crystal	space group	case	functional	remark	result
Ni3Zn	I4/mmm	-	r²SCAN	-	bulk modulus 192 GPa
Ti4Cu2In5	P2/m	(100) slab	r²SCAN	-	work function 4.40 eV
Sc11Ta3O24	P1	-	r²SCAN	-	density 5.47 g/cc; E_hull (compound itself excluded from the hull) 5 meV per atom; atomization energy per atom 7.26 eV per atom
PbZrO4	I4_1/a	(001) slab	HSE06, as a correction to r2SCAN+rVV10	about 0.8 eV less on a face of like energy	HSE06 E_vac − E_VBM at the most stable surface 8.07 eV; electron affinity χ calculated with HSE06 5.07 eV
distorted infinite-layer CaFeO2	-	interstitial F (F_i)	r2SCAN+U	-	ΔV_rel(F_i) 15.5 Å3; net spin moment change of the simulation cell after inserting one fluorine atom 1 μB
Hf3Te2	I4/mmm	scheme: MBD-FI, parts: layers	HSE06+TS (on r2SCAN+D4's structures)	-	exfoliation energy per unit area (HSE06+TS-vdW) 52.2 meV/Å^2
K2HgTe2	Ibam	-	r2SCAN+rVV10, for its lowest face	-	γ_s 0.21 J m-2; E_vac − E_VBM for this surface 4.15 eV
Sr17CaCu18P18	P-3m1	-	HSE	-	formation energy per atom -0.94 eV per atom